Simulation summary

formula & space group & system & theory & remark & result \\
\hline
Sr2ZnBiSb & Cmc2_1 & - & r²SCAN+rVV10 and r²SCAN & signs depend on the cell's orientation & piezoelectric strain coefficient (d15) -1.3 pC/N; piezoelectric strain coefficient (d24) -17.6 pC/N; piezoelectric strain coefficient (d31) -6.5 pC/N; piezoelectric strain coefficient (d32) -20.4 pC/N; piezoelectric strain coefficient (d33) 36.2 pC/N \\
cubic Tc$_2$Sm$_2$O$_7$ & Fd$\bar{3}$m, #227 & - & DFT-r2SCAN & without LO-TO splitting & highest zone-center phonon 724 cm⁻¹ \\
Sr2P4O12·6H2O & P-1 & holes & HSE06 + SOC & The holes are so heavy that they may hop rather than move in bands, which the calculation assumes & Seebeck coefficient at 600 K (doping 1e+18 per cm³) 782 μV/K; Seebeck coefficient at 600 K (doping 1e+19 per cm³) 583 μV/K; Seebeck coefficient at 600 K (doping 1e+20 per cm³) 385 μV/K; Seebeck coefficient at 600 K (doping 1e+21 per cm³) 190 μV/K \\
monoclinic GaCd$_2$AgSe$_4$ & Pm, #6 & - & r²SCAN + SOC & The undoped crystal's own electrons and holes change the coefficient by 10 μV/K or more up to 10²⁰ per cm³ at 300 K, up to 10²⁰ at 600 K and up to 10²⁰ at 900 K, and the second set's often at heavier doping and lower temperature too. Those values, of which some even have their sign reversed, hang on the gap, and on giving electrons and holes the same relaxation time. r2SCAN usually makes a gap too narrow. HSE06 gives these bands a gap of 0.02 eV & undoped Seebeck coefficient (best conducting, 300 K) 51 μV/K; undoped Seebeck coefficient (best conducting, 600 K) 39 μV/K; undoped Seebeck coefficient (best conducting, 900 K) 21 μV/K; undoped Seebeck coefficient (second, 300 K) -43 μV/K; undoped Seebeck coefficient (second, 600 K) -75 μV/K; undoped Seebeck coefficient (second, 900 K) -87 μV/K \\
trigonal Mg$_2$CaAsP & P3m1, #156 & - & DFT-r2SCAN & - & largest shear thickness coupling k2 0.1 %; largest clamped film e31f 0.06 C/m²; largest harvesting figure 0.03 GPa \\
rhombohedral SnSc$_3$S$_6$ & R$\bar{3}$, #148 & 300 K & DFT-r2SCAN & - & lattice thermal conductivity (a) 3.6 W/(m K); lattice thermal conductivity (b) 3.6 W/(m K); lattice thermal conductivity (c) 3.6 W/(m K) \\
half-Heusler IrTiSb & - & free holes & HSE06 + SOC & - & Seebeck coefficient at 600 K (doping 1e+18 per cm³) 675 μV/K; Seebeck coefficient at 600 K (doping 1e+19 per cm³) 477 μV/K; Seebeck coefficient at 600 K (doping 1e+20 per cm³) 285 μV/K; Seebeck coefficient at 600 K (doping 1e+21 per cm³) 131 μV/K \\
tetragonal gallium tantalate (GaTaO$_4$) & I4$_1$md, #109 & - & DFT-HSE06 & - & electronic permittivity 4.40; refractive index 2.10; birefringence 0.066; reflectance below the gap 0.125; electronic polarisability 8.25 Å³ per formula unit \\